β-Si3N4(0001) with 6.0 NH2 and 6.0 NH per nm², C atom (in a molecule with no bond to the surface; bonded to 2 H, C and Si) of intact adsorbed Si(nPr)(OMe)3, coverage 0.67 per nm² by PBEsol ΔSCF on r2SCAN+rVV10 geometries (remark: its lab check passed, but had no case like this) => C 1s core-level binding energy (CLBE, from the surface's pre-adsorption vacuum level, aligned to one measured peak) 289.05 eV